First-principles data

hydroxylated α-cristobalite SiO₂(101) (single silanols, 4.9 OH/nm²), band of the antisymmetric Mo-Cl stretch of Cl bonded to Mo (the higher in wavenumber of 2 such; one mode per cell) at the reacting site after the step O-MoCl4* + SiH4 → O-MoHCl3* + SiH3Cl (earlier: MoCl5 binds at O-H and loses Cl as HCl), 1.6 nm² cell by r²SCAN+rVV10 (remark: the product may have lower forms) => mean bond length ⟨r⟩ of the stretching bonds 2.281 Å